When ZrSiTe (P4/nmm) (-3% uniaxial strain along [110]) is calculated with r2SCAN+rVV10 (remark: doubtful: it relaxed to a cell whose proportions differ from the given one's by over 8%), the lowest ω_opt(Γ) (< 0 if imaginary) is 70.74 cm^-1.

Experiment gives TiO2 (phase not stated) a refractive index of 2.9 (at 488 nm, 298 K). Experiment gives TiO2 (rutile, P42/mnm) an electronic permittivity of 7.37 (weighted mean over directions). We ran DFT-PBEsol on baddeleyite-type TiO2 (P21/c, no. 14) and found that its lowest ω_opt(Γ) (< 0 if imaginary) is 136.3 cm^-1, its orientationally averaged electronic relative permittivity εr,∞ is 7.722 and its zero-frequency electronic refractive index (directional average) is 2.779.